Task: estimate the DFT (PBEsol) result for Bi substituting for Si (site 2 of 2) in SnGeSiN4 (Pm) (1 in 4) (remark: doubtful).
Answer: total magnetic moment per cell 0.500 μ_B and maximum site-projected spin moment 0.093 μ_B

Task: estimate the AM05 result for a neutral vacant Ge site in phenacite-type germanium nitride (supercell of 28 atoms).
Answer: total magnetic moment per cell 4 μ_B and maximum site-projected spin moment 0.982 μ_B

Task: estimate the PET-OMat-S (machine-learned potential) result for Al2In3PAs4(010) surface (No. 8) (4.2 Å thick layer).
Answer: specific surface energy 0.46 J m-2

Q: What does WC give for substitutional Mo on the Ta site in NbTaLi2O6 (No. 146) (1-in-4 replacement)?
A: The total magnetic moment per cell is 1 μ_B and the maximum site-projected spin moment is 0.578 μ_B.

Task: estimate the DFT (PBE) result for a slab model of the (010) surface of AlGa2P3 (approximately 12 Å thick, {110} in cubic notation).
Answer: valence band maximum below the vacuum level 5.50 eV

Q: What does DFT (PBE) give for Pt4Pd2Ge3 (No. 38) (remark: doubtful: it includes the strain energy of another functional's geometry)?
A: The ΔH_mix relative to Pd2Ge (P-62m) and Pt2Ge (P-62m) is 5.868 meV per atom.

Task: estimate the PBE+D3 result for substitutional Si on the Al site (site 3 of 3) in Al7GaAs8 (No. 115) (1-in-14 replacement) (remark: doubtful).
Answer: total magnetic moment per cell 0.000 μ_B and maximum site-projected spin moment 0.000 μ_B

Task: estimate the DFT (PBEsol) result for Al6P2As3Sb (No. 8).
Answer: calculated smallest direct gap 1.371 eV

Q: What does r2SCAN meta-GGA give for Zn8Se2Te3S3 (No. 6)?
A: The ΔH_mix relative to Zn4SeTe3 (R3m) and Zn4SeS3 (R3m) is 35.41 meV per atom.

Q: What does DFT (PBEsol) give for a neutral vacant K site in NiKCsF6 (No. 216) (supercell of 36 atoms)?
A: The total magnetic moment per cell is 1.002 μ_B and the maximum site-projected spin moment is 0.128 μ_B.

Q: What does DFT (PBEsol) give for substitutional Sn on the As site in Pd2SrAs2 (No. 139) (1-in-10 replacement)?
A: The energy of substitution is 0.14 eV.

Q: What does DFT (PBE) give for the (11-20) surface of CoAg (P-6m2) (8.0 Å film) (remark: doubtful)?
A: The spin polarisation of the electronic states near the Fermi level is -66.66 %.

Task: estimate the DFT (PBE) result for MoW5(010) surface (No. 65) (6.8 Å thick layer).
Answer: specific surface energy 3.27 J m-2

Q: What does PET-OMat-S (machine-learned potential) give for RbAgC2N2 (R-3)?
A: The ΔHf is -0.10 eV per atom.

In the lab, bulk WO3 (phase not stated) shows a band gap of 2.6 eV (direct).
Q: What does DFT (PBE) give for tetragonal tungsten trioxide(100) surface (No. 130) (10.7 Å thick layer)?
A: The calculated energy band gap is 1.44 eV.

Q: What does DFT (PBE) give for Pd2TeSe3 (No. 4) (remark: doubtful: it includes the strain energy of another functional's geometry)?
A: The ΔHf is -0.22 eV per atom.

Task: estimate the DFT (PBEsol) result for TiHf3N4 (No. 221).
Answer: volume 11.0 Å3/atom

Q: What does PET-OMat-S (machine-learned potential) give for substitutional Ti on the Al site in AlInSc2O6 (No. 146) (1-in-4 replacement)?
A: The energy of substitution is -0.20 eV.

Task: estimate the r2SCAN meta-GGA result for a neutral vacant W site (next to 6 Mo and 2 W) in Mo5W3 (No. 47) (supercell of 32 atoms).
Answer: density of states within about 0.4 eV of the Fermi energy 0.546 states/eV per atom

Q: What does DFT (PBEsol) give for NiTiS2(010) surface (No. 44) (5.6 Å thick layer)?
A: The density of states within about 0.2 eV of the Fermi energy is 1.103 states/eV per atom.

Q: What does DFT (PBE) give for Au4N3Cl3 (No. 5)?
A: The average distance from Cl to its 2 nearest neighbors is 2.473 Å.

Task: estimate the DFT (PBEsol) result for WVSi4 (No. 65).
Answer: density of states within about 0.2 eV of the Fermi energy 0.325 states/eV per atom

Task: estimate the DFT (PBE) result for a slab model of the (311) surface of aluminum (ca. 11 Å thick, outermost aluminum exchanged for indium) (remark: doubtful).
Answer: density of states within about 0.2 eV of the Fermi energy 0.345 states/eV per atom

Q: What does r2SCAN+rVV10 give for GeSi5(11-20) surface (No. 156) (d_slab = 7.8 Å, hydrogen termination)?
A: The valence band maximum below the vacuum level is 4.82 eV.